Calculated properties

compound & symmetry & case & method & remark & result \\
\hline
TiAl & P4/mmm & L10 structure, in biaxial tension in (100), equal strains in the plane, free along its normal & r²SCAN & run without spin, though a magnetic state lies lower at the highest stress & in-plane normal stress component parallel to [010] at the stress maximum (positive if tensile) 10.9 GPa; normal stress σ acting in the plane at 90° to [010], at the highest point of the stress-strain curve (σ > 0 in tension) 8.98 GPa; smallest titanium–aluminum separation at maximum stress between atoms that were neighbours at zero strain 2.84 Å; largest separation of initially neighbouring titanium and aluminum atoms at the highest stress reached 3.13 Å; minimum Ti–Ti distance at maximum stress among atoms that are neighbors in the unstrained crystal 2.8 Å; longest Ti–Ti bond length at peak stress (bonds as defined in the unstrained crystal) 2.80 Å \\
4H-SiC & - & Cl replacing C neighboring C on the Si site, 4H polytype, charge +3, on the Si site with 4 C at 1.88 to 1.89 Å and the C site with 4 Si at 1.88 to 1.90 Å, atom: Cl with 3 Si at 2.22 to 2.23 Å and 1 C at 2.49 Å, part of the defect & r2SCAN ΔSCF & such values missed their lab check, which had only other elements & Cl 2p core-level shift with respect to Cl_C in the +3 charge state -0.46 eV; initial-state term of ΔE$_{B}$(Cl 2p) (reference: Cl on the C site, defect charge +3) -0.57 eV; core-hole screening contribution to the Cl 2p binding-energy shift with respect to substitutional Cl_C with charge +3 0.11 eV \\
amorphous oxide of In and Zn in the atomic ratio 1:1 & - & Zn atom (with a share of the trapped electrons; neighbours O at 1.87, 1.94 and 2.05 Å; nearest metal In at 2.71 Å; 2.23 Å from the defect) at an O vacancy (charge 0; the missing O was bonded to 1 In and 3 Zn; nearest metals In at 1.5 Å, Zn at 1.9 Å, Zn at 2.2 Å, Zn at 2.9 Å and Zn at 3.3 Å) & HSE06 on r2SCAN geometries & such values missed their lab check; a learned potential made the glass & C_Q (e²qQ/h) of ⁶⁷Zn -31.2 MHz; electric field gradient asymmetry parameter 0.51 \\
clean (110) surface of molybdenum & - & Ta atom (bonded to 4 N, and to Mo of the surface) of intact adsorbed Ta(NtBu)(NEt2)3, coverage 0.65 per nm² & r2SCAN+rVV10 & - & min. Ta-N bond distance 2.02 Å; maximum bond distance r$_{max}$(Ta–N) 2.33 Å; adsorbate–substrate bond distance d(Ta–Mo) 2.72 Å; height z (z = 0 at the top heavy atom of the adsorbate-free surface) 2.4 Å \\
[Ga(C$_{2}$H$_{4}$NO$_{2}$)$_{3}$] dissolved in water & - & octahedral, singlet, ligand bound by 3 amine N and 3 carboxyl O; ligand, in any protonation state: glycinate & ωB97M-V/SMD//B3LYP-D4 with no outer waters & - & IAO partial charge of Ga 1.23 e; mean intrinsic atomic orbital charge per glycinate ligand -0.41 e; maximum hydrogen IAO charge 0.352 e \\
amorphous Al$_{2}$O$_{3}$ with a surface OH density of 7.2 nm⁻² & - & surface Al atom (bonded to 5 O, and to O of the adsorbate; 2.0 Å below the adsorbate-free surface's top heavy atom) beside intact adsorbed Ti(OiPr)4, coverage 0.45 per nm² & HSE06 ΔSCF on r2SCAN+rVV10 geometries & its lab check passed, but had no case like this; one small patch, and a learned potential made the glass; the surface is metastable, as it has a lower form; a bond of the surface opens & ΔBE(Al 2p3/2) vs. the substrate peak 0.63 eV \\
O₂Si≡Si• centre near the SiO$_{2}$/Si(110) interface & - & 1.4 Å into the amorphous SiO2 from interface 1, total charge 0, reaction: Si-Cl + H2O → Si-OH + HCl & r²SCAN & one path at one site in one model; a higher saddle may be missing; not checked against measurements & TS energy vs. isolated neutral passivated site + H$_{2}$O(g) 0.82 eV \\
Nb$_{2}$N & P-31m, No. 162 & Ta diffusion by exchange with a vacancy, on Nb's site, paired with a vacancy of Nb, rich limits set by the pure elements or spontaneous vacancies, ignoring other compounds & RPBE on r2SCAN geometries & the same calculation in r2SCAN missed its lab check; diffusion in real samples may be far faster & diffusion activation energy at the equilibrium vacancy concentration under Nb-rich conditions 5.93 eV; diffusion activation energy at the equilibrium vacancy concentration under N-rich conditions 4.71 eV \\